Crystal & Case & Functional & Remark & Equilibrium length of the product's newly created Hf-O bond [Å] \\
\hline
a-Ta$_{2}$O$_{5}$ slab with a surface OH concentration of 4.7 per nm² & reaction O-H* + HfCp(NMe2)3 → O-Hf(C5H5)(NMe2)2* + HNMe2 (first ligand exchange), 1.27 nm² supercell & r²SCAN+rVV10 & one patch of a glass that a learned potential made & 2.02 \\